First-principles data

- La2Si2O7 glass, one N2 molecule, at one cell's bottleneck, in a ring of 2 La, 3 Si and 5 O atoms, centred 0.7 Å from the nearest atom of the undisturbed glass, closest contact N to O 2.47 Å: r2SCAN on r2SCAN+rVV10 geometries (remark: not checked against measurements; a learned potential made the glass; bonds of the glass change) permeation barrier (highest point on the lowest-barrier path through the glass, relative to the free gas) 2.70 eV
- TiSi2O6 glass, one H2O molecule, at one cell's bottleneck, in a ring of 1 Ti, 5 Si and 6 O atoms, centred 1.7 Å from the nearest atom of the undisturbed glass, closest contact H to O 1.68 Å: r2SCAN on r2SCAN+rVV10 geometries (remark: not checked against measurements; a learned potential made the glass) permeation barrier (highest point on the lowest-barrier path through the glass, relative to the free gas) 0.47 eV, bottleneck energy of the easiest diffusion path through the glass, relative to the most stable site 1.13 eV
- ZrSiO4 glass, one triplet O2 molecule, at one cell's bottleneck, in a ring of 1 Zr, 5 Si and 6 O atoms, centred 1.55 Å from the nearest atom of the undisturbed glass, closest contact O to Zr 2.33 Å: PBE0-D3(BJ) on r2SCAN+rVV10 geometries (remark: not checked against measurements; a learned potential made the glass; the search can miss sites where the gas takes an electron or reacts; a lower path may be missing) permeation barrier (highest point on the lowest-barrier path through the glass, relative to the free gas) 2.41 eV, bottleneck energy of the easiest diffusion path through the glass, relative to the most stable site 2.35 eV
- Zr2Al2O7 glass, one Ne atom, at one cell's bottleneck, in a ring of 3 Al, 2 Zr and 5 O atoms, centred 1.2 Å from the nearest atom of the undisturbed glass, closest contact Ne to O 2.11 Å: PBE0-D3(BJ) on r2SCAN+rVV10 geometries (remark: not checked against measurements; a learned potential made the glass; bonds of the glass change; counted from a lower form of the glass) permeation barrier (highest point on the lowest-barrier path through the glass, relative to the free gas) 2.97 eV, bottleneck energy of the easiest diffusion path through the glass, relative to the most stable site 2.55 eV
- GeSe2 glass, one NH3 molecule, at one cell's bottleneck, in a ring of 10 Ge and 10 Se atoms, centred 2.37 Å from the nearest atom of the undisturbed glass, closest contact N to Se 2.65 Å: r2SCAN+rVV10 (remark: not checked against measurements; a learned potential made the glass; the top is approximate, as no saddle converged) permeation barrier (highest point on the lowest-barrier path through the glass, relative to the free gas) 0.01 eV, bottleneck energy of the easiest diffusion path through the glass, relative to the most stable site 0.56 eV, ZPE correction to the permeation barrier 0.07 eV
- amorphous SiO_x (x = 1.5) in a supercell of composition Si44O66, one HF molecule: r2SCAN+rVV10 (remark: not checked against measurements; the glass is a bond-switching model; in some cells a lower path may be missing) gas permeation barrier, taken as the maximum insertion energy along the easiest path through the glass with respect to the free gas (median of 5 supercells) 0.06 eV, ZPVE-corrected permeation energy barrier (top of the easiest percolation path through the glass, free gas taken as zero, median over 5 cells) 0.14 eV, median diffusion barrier over 5 cells (highest point on the lowest-barrier path through the glass, relative to the lowest-energy site) 0.69 eV, ZPE-corrected Ea for diffusion (energy maximum on the lowest-barrier route through the amorphous solid, relative to the deepest site, median of 5 cells) 0.70 eV